Calculated properties

## C-on-Hf substitutional defect near the amorphous HfO2/amorphous InGaZn4O7 heterointerface, 1.2 Å from interface 1 in a-HfO2, coordinated by 5 O
HISS results
remark: one site in one model; shallow levels aren't counted; includes a wider rearrangement of the stack
most stable defect charge state with the Fermi energy at the amorphous InGaZn4O7 valence-band edge: 2 e
equilibrium defect charge in the n-type limit, E_F = E_C of amorphous InGaZn4O7: 0.00 e